Computed values

## KAg7Rh8S16 (space group Cm)
r²SCAN results
calculated density: 5.69 g cm⁻³
ΔE vs. competing phases: 14 meV/atom
atomisation energy per atom: 4.00 eV/atom

## Zr<sub>6</sub>Si<sub>2</sub>O<sub>15</sub> (space group Cm)
r²SCAN results
volume per atom: 11.2 Å³/atom